Al₃Ni₂CoRu₂ in R3m, no. 160 | r²SCAN+rVV10 | electronic DOS in a window of about ±0.4 eV centered on the Fermi energy 0.520 states/eV per atom | spin polarization P close to the Fermi level -38.18 % | highest spin magnetic moment among all atomic sites 2.181 Bohr magnetons
In₆Ir₄Ba(100) surface in I4̄2m, no. 121, 10.5 Å film | MS-PBEl (remark: doubtful: it includes the strain energy of another functional's geometry) | γ_surf 1.29 J/m^2
ZnCoSrP(101) surface in P4/nmm, no. 129, 3.5 Å film | DFT-PBEsol | highest spin magnetic moment among all atomic sites 0.005 Bohr magnetons
Rh₂BaB₂(101) surface in I4/mmm, no. 139, 11.0 Å film | DFT-PBEsol | electronic DOS in a window of about ±0.2 eV centered on the Fermi energy 0.460 states/eV per atom